Simulation summary

| compound | functional | remark | static dielectric constant |
|---|---|---|---|
| amorphous Ta0.6Hf0.22La0.18O2.21 | DFT (r2SCAN) | a learned potential made the glass | 20.1 |
| amorphous Ge0.36Se0.2S0.44 | DFT (r2SCAN) | a learned potential made the glass | 7.72 |
| amorphous Si51Ca31P18 oxide | DFT (r2SCAN) | a learned potential made the glass | 6.64 |
| amorphous HfBaSiLaOxNy (Hf:Ba:Si:La = 50:24:18:8, O:N = 58:42) | DFT (r2SCAN) | a learned potential made the glass | 16.7 |
| amorphous Nb50Ta34Zr16 oxide | DFT (r2SCAN) | a learned potential made the glass | 23.3 |
| amorphous Hf89Ba11 oxide | DFT (r2SCAN) | a learned potential made the glass | 17.5 |
| amorphous La0.56Sr0.19Zr0.17Ti0.08O1.53 | DFT (r2SCAN) | a learned potential made the glass | 24.5 |
| amorphous La0.47Pb0.25Te0.28O1.515 | DFT (r2SCAN) | a learned potential made the glass | 17.8 |
| amorphous Ge0.22Te0.52Se0.26 | DFT (r2SCAN) | a learned potential made the glass | 17.9 |
| amorphous Ge0.16Te0.11Se0.29S0.44 | DFT (r2SCAN) | a learned potential made the glass | 7.85 |
| a-SnO2–Ga2O3–WO3–HfO2 (67.7 mol% SnO2, 7.5 mol% Ga2O3, 15.1 mol% WO3, 9.7 mol% HfO2) | DFT (r2SCAN) | a learned potential made the glass | 14.2 |
| amorphous Hf56La39Sc5 oxide | DFT (r2SCAN) | a learned potential made the glass | 21.1 |
| amorphous Hf0.6Ta0.4O2.2 | DFT (r2SCAN) | a learned potential made the glass | 17.7 |
| amorphous In51Sn35Si14 oxide | DFT (r2SCAN) | a learned potential made the glass | 13.9 |
| amorphous Ge31As25Sb13Te31 | DFT (r2SCAN) | a learned potential made the glass | 28.1 |
| amorphous Si0.89Sr0.11O1.89 | DFT (r2SCAN) | a learned potential made the glass | 4.76 |
| amorphous AlLaHfZrOxNy (Al:La:Hf:Zr = 60:28:6:6, O:N = 56:44) | DFT (r2SCAN) | a learned potential made the glass | 16.7 |
| amorphous Si57H43 at 1.873 g/cm³ | DFT (r2SCAN) | a learned potential made the glass | 9.38 |
| amorphous Ti0.78Si0.13Ta0.09O2.045 | DFT (r2SCAN) | a learned potential made the glass | 23.8 |
| amorphous Ge11Se79Te10 | DFT (r2SCAN) | a learned potential made the glass | 10.8 |
| amorphous Ti0.62Ba0.19Si0.12Bi0.07O1.775 | DFT (r2SCAN) | a learned potential made the glass | 19.9 |
| amorphous Ge20In8Se72 | DFT (r2SCAN) | a learned potential made the glass | 9.85 |
| amorphous Al53Si47 oxynitride with 26% N | DFT (r2SCAN) | a learned potential made the glass | 7.44 |
| amorphous Si0.8P0.13Ge0.07O2.065 | DFT (r2SCAN) | a learned potential made the glass | 3.93 |
| amorphous Hf91Sc9 oxide | DFT (r2SCAN) | a learned potential made the glass | 19.7 |
| amorphous As0.31Te0.29Se0.4 | DFT (r2SCAN) | a learned potential made the glass | 18.7 |
| amorphous In0.64Zn0.24Ga0.12O1.38 | DFT (r2SCAN) | a learned potential made the glass | 16.1 |
| amorphous Al0.57Ti0.37Zr0.06O1.715 | DFT (r2SCAN) | a learned potential made the glass | 16.9 |
| amorphous Sb32Ge9S31Se28 | DFT (r2SCAN) | a learned potential made the glass | 17.2 |
| amorphous Ga0.26Ge0.06Si0.06Se0.62 | DFT (r2SCAN) | a learned potential made the glass | 9.32 |
| amorphous Hf61Zr23Mg16 oxynitride with 9% N | DFT (r2SCAN) | a learned potential made the glass | 18.8 |
| amorphous Ge64Si21Ti9Bi6 oxide | DFT (r2SCAN) | a learned potential made the glass | 5.95 |